According to DFT (r2SCAN), orthorhombic La4GeCBi in Cmcm has a nearest neighbours (La–C) of 2.38 Å, a nearest neighbours (La–Ge) of 3.10 Å and a nearest neighbours (La–Bi) of 3.34 Å.
According to DFT (r2SCAN), tetragonal RhCuSr2O6 in I4/m has a nearest neighbours (Rh–O) of 1.94 Å, a nearest neighbours (Cu–O) of 1.97 Å and a nearest neighbours (Sr–O) of 2.55 Å.
According to DFT (r2SCAN), monoclinic PdK3F6 in P21/c has a nearest neighbours (Pd–F) of 1.96 Å and a nearest neighbours (K–F) of 2.53 Å.
According to DFT (r2SCAN), orthorhombic TmSmS3 in Pnma has a nearest neighbours (Tm–S) of 2.70 Å and a nearest neighbours (Sm–S) of 2.78 Å.
According to DFT (r2SCAN), tetragonal GaNi9Si2 in P4/mmm has a nearest neighbours (Ni–Si) of 2.42 Å, a nearest neighbours (Ni–Ni) of 2.44 Å and a nearest neighbours (Ni–Ga) of 2.47 Å.
At the r²SCAN+U level, Cs2Cu2IrO6 in R-3m shows a nearest neighbours (Cu–O) of 1.84 Å, a nearest neighbours (Ir–O) of 1.91 Å and a nearest neighbours (Cs–O) of 3.12 Å.
At the DFT (r2SCAN) level, monoclinic NiMnP4 in P2/m shows a nearest neighbours (Mn–P) of 2.22 Å, a nearest neighbours (P–P) of 2.22 Å and a nearest neighbours (Ni–P) of 2.29 Å.
According to DFT (r2SCAN), triclinic Ca2Ge(PO4)2·2H2O in P-1 has a nearest neighbours (H–O) of 0.99 Å, a nearest neighbours (P–O) of 1.52 Å, a nearest neighbours (Ge–O) of 2.25 Å and a nearest neighbours (Ca–O) of 2.36 Å.
At the r²SCAN+rVV10 level, tetragonal BiTl3Cl6 in P42/m shows a nearest neighbours (Bi–Cl) of 2.70 Å and a nearest neighbours (Tl–Cl) of 3.10 Å.
At the r²SCAN+rVV10 level, tetragonal Bi2CuLa in P4/nmm shows a nearest neighbours (Cu–Bi) of 2.74 Å, a nearest neighbours (Bi–Bi) of 3.23 Å and a nearest neighbours (La–Cu) of 3.32 Å.
According to DFT (r2SCAN), Ta6WRh in Pm-3 has a nearest neighbours (Ta–Ta) of 2.59 Å, a nearest neighbours (Ta–Rh) of 2.89 Å and a nearest neighbours (Ta–W) of 2.89 Å.
According to r²SCAN+rVV10, monoclinic LaCs3Br6 in C2/c has a nearest neighbours (La–Br) of 2.90 Å and a nearest neighbours (Cs–Br) of 3.51 Å.
According to DFT (r2SCAN), triclinic Al3Ba3N5 in P-1 has a nearest neighbours (Al–N) of 1.89 Å and a nearest neighbours (Ba–N) of 2.63 Å.
According to DFT (r2SCAN), orthorhombic Sc2Si3 in Fdd2 has a nearest neighbours (Si–Si) of 2.45 Å and a nearest neighbours (Sc–Si) of 2.78 Å.
According to r²SCAN+rVV10, triclinic C26H34N4O6S2 in P-1 has a nearest neighbours (H–N) of 1.01 Å, a nearest neighbours (H–O) of 1.04 Å, a nearest neighbours (C–H) of 1.08 Å, a nearest neighbours (C–O) of 1.23 Å, a nearest neighbours (C–N) of 1.31 Å and a nearest neighbours (C–C) of 1.38 Å.
According to DFT (r2SCAN), tetragonal Au2Pd9Mo in P4/mmm has a nearest neighbours (Mo–Pd) of 2.71 Å, a nearest neighbours (Pd–Pd) of 2.71 Å and a nearest neighbours (Pd–Au) of 2.78 Å.